First-principles data

According to B3LYP-D4/C-PCM, the first transition state in the aqueous cleavage of the Si-Si bond of SiH2(SiH3)-SiH3 (a cluster model of silicon) by F⁻ (1 further explicit water, etchant at 1 mol/L, associative path; at this point: Si-F forms) has a Si–Si distance to the leaving group of 2.396 Å, a magnitude of the imaginary wavenumber of 99 cm^-1, an incipient Si–F bond length of 2.202 Å and a bond angle between the attacking and departing groups of 178 °.
According to ωB97X-D3(BJ), TS(Co(CO)3 + Si2H6 → Co(SiH3)2(CO)3, gas-phase oxidative addition) (reaction path with spin multiplicity 2) has a Si···Si distance (breaking bond) of 2.43 Å, a Mayer bond order (MBO) of the Si–Si bond being broken of 0.70, a Co-Si distance (shorter forming bond) of 2.27 Å, a Co-Si Mayer bond order (shorter forming bond) of 0.59, a Co-Si distance (longer forming bond) of 2.56 Å and a Co-Si Mayer bond order (longer forming bond) of 0.41.
According to ωB97X-D3(BJ), gaseous Si(SiH3)Cl2 (name: dichloro(silyl)silicon) has an internuclear separation R(Si–Si) of 2.334 Å, a Si–Cl distance (center to ligand) of 2.056 Å, a Cl-Si-Cl angle (at the central atom) of 108 degrees and a Cl-Si-Si angle (at the central atom) of 109 degrees.
According to B3LYP-D4/C-PCM, the second intermediate in the aqueous cleavage of the Si-Si bond of SiH2-Si on an edge of a ten-atom cage cut from silicon and capped with H, as on a (100) face (a cluster model of silicon) by HF2⁻ (3 further explicit waters, etchant at 1 mol/L, associative path; at this point: with the bond broken and a new group on the center) has a Si–Si distance to the leaving group of 3.516 Å, an internuclear separation R(Si–F) of the new bond of 1.661 Å and an angle θ between the newly formed bond and the bond to the leaving group (LG) of 165 °.
At the ωB97X-D3(BJ) level, the silylation channel of the gas-phase SiH(CH3)3 + Si2H6 reaction leading to CH3SiH(CH3)SiH3 + SiH3CH3 shows a Si-Si distance (new bond in the first product) of 2.33 Å, a Si-Si Mayer bond order (new bond in the first product) of 0.94, a partial charge on the reaction-site silicon of the first product (Hirshfeld) of 0.26 e, a length of the newly formed Si–C bond in the second product of 1.87 Å, a Mayer's bond order for the new silicon-carbon bond in the second-listed product of 1.10 and a Hirshfeld charge on Si in the second product of 0.31 e.
At the B3LYP-D4/C-PCM level, the first intermediate in the aqueous cleavage of the Si-Si bond of Si(OH)-Si across the dimer of a nine-atom cage cut from Si(100) and capped with H (a cluster model of silicon) by HF (3 further explicit waters, etchant at 1 mol/L, associative path; at this point: adduct) shows a Si–Si distance to the leaving group of 2.389 Å, an internuclear separation R(Si–F) of the new bond of 1.879 Å and an angle θ between the newly formed bond and the bond to the leaving group (LG) of 86 °.
According to ωB97X-D3(BJ), the addition MoO2I2(g) + Si2H6(g) → MoO(SiH3O)(SiH3)I2(g) has a r(Si···Si) in the product, broken bond of 4.76 Å, a residual Mayer bond order of the cleaved Si-Si bond in the product of 0.00, a Mo-Si distance in the product (new bond) of 2.59 Å, a product Mayer bond order for the newly created Mo–Si bond of 0.85, a Si-O distance in the product (new bond) of 1.67 Å and a product Mayer bond order for the newly created Si–O bond of 0.96.
According to B3LYP-D4/C-PCM, the second intermediate in the aqueous cleavage of the Si-Si bond of SiH(NH2)2-SiH3 (a cluster model of silicon-rich nitride) by OH⁻ (3 further explicit waters, etchant at 1 mol/L, associative path; at this point: with the bond broken and a new group on the center) has a Si–Si distance to the leaving group of 4.234 Å, an internuclear separation R(Si–O) of the new bond of 1.643 Å and an angle θ between the newly formed bond and the bond to the leaving group (LG) of 46 °.
According to ωB97X-D3(BJ), the vapor-phase reaction of Ir(acac)(CO) with Si2H6 to form the oxidative-addition product Ir(SiH3)2(acac)(CO) (acac: acetylacetonate) has a r(Si···Si) in the product, broken bond of 2.85 Å, a residual Mayer bond order of the cleaved Si-Si bond in the product of 0.24, an Ir-Si distance in the product (new bond) of 2.32 Å and a q_Hirshfeld(Ir) in the product of 0.11 e.
At the B3LYP-D4/C-PCM level, the second transition state in the aqueous oxidation of the Si-Si bond of Si(SiH3)F2-SiH3 (a cluster model of silicon) by H2O2 with HCl (3 further explicit waters, etchant at 1 mol/L, its parts already together, multistep oxidation; at this point: Si-O forms, Si-Si breaks, O-O breaks and H transfer) shows a Si–Si distance to the leaving group of 2.423 Å and a magnitude of the imaginary wavenumber of 451 cm^-1.
At the B3LYP-D4/C-PCM level, the intermediate in the aqueous cleavage of the Si-Si bond of Si(OH)F2-SiH3 (a cluster model of silicon) by water (3 further explicit waters, in pure water, associative path; at this point: adduct) shows a Si–Si distance to the leaving group of 2.348 Å.
According to B3LYP-D4/C-PCM, the first transition state in the aqueous cleavage of the Si-Si bond of Si(OH)F2-SiH3 (a cluster model of silicon) by HF (3 further explicit waters, etchant at 1 mol/L, associative path; at this point: Si-F forms and 2 H transfers) has a Si–Si distance to the leaving group of 2.329 Å, a magnitude of the imaginary wavenumber of 188 cm^-1, an incipient Si–F bond length of 2.303 Å and a bond angle between the attacking and departing groups of 76 °.